Simulation summary

With PET-OMat-S+D3(BJ) (machine-learned potential), we obtain for the neutral Te vacancy (V(Te)) (3-fold site) in a sheet of Sb2Te3 (biaxial ε∥ = -2%, cell size 45 atoms, Sb-rich chemical potentials) a defect formation energy of 1.16 eV.
With PBEsol, we obtain for a (1 0 0)-oriented ordered TiSi0.5Ge0.5 surface (C2/m) (8.7-Å-thick slab) a density of states within about 0.2 eV of the Fermi level of 0.739 states/eV per atom.
Calculations on the (100) surface of TiNbO4 (P-421m) (9.4 Å film) with LDA yield a mean distance to the nearest neighbour of 1.875 Å, a distance between the film's outermost nuclei of 8.978 Å and a shortest distance between two atoms of 1.804 Å.
Calculations on a (1 1 0)-oriented MnZn surface (Pm-3m) (8.3-Å-thick slab) with PBEsol yield a net moment of 1.57 μB per atom.
With SCAN, we obtain for Si incorporated on the C sublattice (Si(C)) (site 2 of 4) in HfTa2C3 (P2/m) (16.7% Si doping) a density of states within about 0.4 eV of the Fermi level of 0.281 states/eV per atom.
Calculations on Ga4P3N (P3m1) with PBE yield a theoretical band gap of 0.00 eV.
With LDA, we obtain for a neutral Se vacancy (site 3 of 3) in Mo4S5Se3 (P3m1) (36-atom cell, from the pure elements) (remark: doubtful: it includes the strain energy of another functional's geometry) a defect formation energy of 2.84 eV.
Calculations on Ga incorporated on the Ge sublattice (Ga(Ge)) in GeSi2O6 (C2) (1 out of 4) with MACE-MPA-0 (machine-learned potential) yield a substitution energy of 0.94 eV.
Calculations on neutral antisite Te on the Zn sublattice (Te(Zn)) (site 2 of 2) in ordered Mg0.5Zn0.5Te (R3m) (supercell size: 32 atoms) with HSE06@PBE yield a theoretical widest gap near the Fermi level of 1.112 eV and a theoretical gap between filled and empty levels of 1.112 eV.
Calculations on a (1 0 0)-oriented Li2CaGeO4 surface (I-42m) (5.1-Å-thick slab) with PBE yield an ionization potential of 6.87 eV.
With r²SCAN, we obtain for a neutral Si vacancy (next to 2 Cd, 5 Os and 5 Si) in Os4Cd3Si3 (C2/m) (30-atom cell) a density of states within about 0.4 eV of the Fermi level of 0.622 states/eV per atom.
With r²SCAN, we obtain for Si incorporated on the P sublattice (Si(P)) (site 2 of 3) in ordered NbAs0.25P0.75 (Cm) (doped at 1 in 9, biaxially strained by +1% in the (001) plane (tetragonal {101})) (remark: doubtful) a density of states within about 0.4 eV of the Fermi level of 0.287 states/eV per atom.
With PBEsol, we obtain for a (10-10)-oriented Sc2AlN3 surface (P-3m1) (10.8-Å-thick slab) an electron affinity of 3.07 eV.
With PBE0@PBE, we obtain for AgBiSCl2 (Cmcm) a theoretical band gap of 2.90 eV.
With PBE, we obtain for vanadium incorporated on the Hf sublattice in ordered Hf0.5Zr0.5Mo2 (F-43m) (1 out of 4) a lattice constant a of 7.563 Å, a mean distance from the doped site to its 16 nearest neighbours of 3.152 Å and a change in volume per atom of -1.197 %.
With HSE06@PBE, we obtain for Ga2Te2ClI (P2/m) a theoretical band gap of 2.30 eV.
With LDA, we obtain for the neutral Se vacancy (V(Se)) (next to 3 W) in ordered W0.5Mo0.5Se2 (P-6m2) ((0001) biaxial strain ε = +0.75%, 24-atom cell, relative to the pure elements) (remark: doubtful: it includes the strain energy of another functional's geometry) a defect formation energy of 3.41 eV.
Calculations on a (11-20)-oriented CuPt-ordered In0.5Ga0.5P surface (4.1-Å-thick slab) with HSE06@PBE yield an ionization potential of 5.96 eV.
Calculations on BaSrHfTiO6 (Pmm2) with B3LYP (remark: doubtful: it includes the strain energy of another functional's geometry) yield an energy of mixing from BaSrTi2O6 and BaSrHf2O6 in the P4mm structure of 1.247 meV/atom.
With PBEsol, we obtain for a (10-10)-oriented Cd5MgS5Se surface (P31m) (12.4-Å-thick slab) an ionization potential of 6.11 eV.
With HSE06, we obtain for an ultrathin sheet of ordered SnS1.5Se0.5 (Pm) (2-layer stack) an ionization potential of 6.88 eV.
Calculations on MnFePdNi2Pt3 (Amm2) with MACE-MPA-0 (machine-learned potential) yield an energy of formation of -0.24 eV per atom.
Calculations on Cd substituting for Sc (site 1 of 2) in Sc2In3GaN6 (P4mm) (1 in 8) with PET-OMat-S (machine-learned potential) yield a substitution energy of 5.29 eV.
With PBE+D3(BJ), we obtain for Sb substituting for Se in beta-AuSe (C2/m) (1 in 18) a density of states within about 0.4 eV of the Fermi level of 0.241 states/eV per atom.
Calculations on Nb incorporated on the Mo sublattice (Nb(Mo)) (site 1 of 2) in MoN (P6_3/mmc) (biaxial ε∥ = -0.8% on (0001), doping level 1/16) with PET-OMat-S (machine-learned potential) yield a substitution energy of -1.27 eV.
With PBE, we obtain for MoAl5 (C2/c) a density of states within about 0.4 eV of the Fermi level of 0.254 states/eV per atom.
With LDA, we obtain for an ultrathin sheet of HfTaSe4 (P2/m) (4-layer stack) (remark: doubtful: the k-mesh, or the interpolation on it, may be too coarse) a density of states within about 0.2 eV of the Fermi level of 0.394 states/eV per atom.
Calculations on the (11-20) surface of Li5Al4 (P-3m1) (4.5 Å film) with PBE yield a mean distance to the nearest neighbour of 2.665 Å, a distance between the film's outermost nuclei of 3.372 Å and a shortest distance between two atoms of 2.619 Å.
Calculations on SnGeSeTe (R3m) with PBE yield an elastic constant C33 of 35.91 GPa, an elastic constant C44 of 24.67 GPa, a Poisson's ratio (Hill average) of 0.230, a longitudinal speed of sound in a polycrystal of 3.243 km/s, a transverse speed of sound in a polycrystal of 1.921 km/s and an elastic Debye temperature of 208.2 K.
With r²SCAN, we obtain for Al5GaAs4Sb2 (Cm) a mean electron mass of 0.35 electron masses.
Calculations on neutral antisite W on the Ti sublattice (W(Ti)) (site 2 of 2) in TiWN2 (Cm) (24-atom supercell, elemental reference states) with vdW-DF-C09 (remark: doubtful: it includes the strain energy of another functional's geometry) yield a defect formation energy of 2.55 eV.
Calculations on a (10-10)-oriented WN surface (P6_3mc) (7.5-Å-thick slab) with RPBE yield a density of states within about 0.4 eV of the Fermi level of 0.577 states/eV per atom.